When tetragonal Rb₃NiF₅ (rubidium nickel fluoride) (space group P4/mmm, #123) (transition: Néel) is calculated with r2SCAN+U fit to orders, mean field, the mean-field Néel temperature T_N from energy mapping is 173 K.
We ran r2SCAN+rVV10 fit to orders, mean field on cubic Mg₃NiS₄ (magnesium nickel sulfide) (space group Pm3̄m, #221) (transition: Néel) and found that its mean-field Néel temperature T_N from energy mapping is 981 K.
When monoclinic Fe(OH)₂F (space group Cc, #9) (transition: Néel) is calculated with r2SCAN+U fit to orders, mean field, the mean-field Néel temperature T_N from energy mapping is 634 K.
We ran r2SCAN+U fit to orders, mean field on hexagonal RaV₂F₆ (radium vanadium fluoride) (space group P6₃/mmc, #194) (transition: Néel) and found that its mean-field Néel temperature T_N from energy mapping is 805 K.
We ran r2SCAN+U fit to orders on tetragonal CrClF₂ (space group I4₁/amd, #141) (transition: Néel) and found that its mean-field Néel temperature T_N from energy mapping is 116 K, its Weiss constant from a fit to ordered spin states is -46 K, its magnon bandwidth W from a fit to the energies of magnetic configurations is 26 meV and its magnon speed from a fit to the energies of magnetic configurations is 5.8 km/s.
When monoclinic Cs₂FeO(PO₄) (space group Cc, #9) (transition: Néel) is calculated with r2SCAN+U fit to orders, mean field, the mean-field Néel temperature T_N from energy mapping is 857 K.
When MnO2 (space group Pnnm) (transition: Néel) is calculated with r2SCAN+U fit to orders, mean field, the mean-field Néel temperature T_N from energy mapping is 179 K.
When NiFeO(AsO4) (space group C2/c) (transition: Néel) is calculated with r2SCAN+U fit to orders, the mean-field Néel temperature T_N from energy mapping is 324 K, the Weiss constant from a fit to ordered spin states is -312 K, the magnon bandwidth W from a fit to the energies of magnetic configurations is 45 meV and the magnon speed from a fit to the energies of magnetic configurations is 15.3 km/s.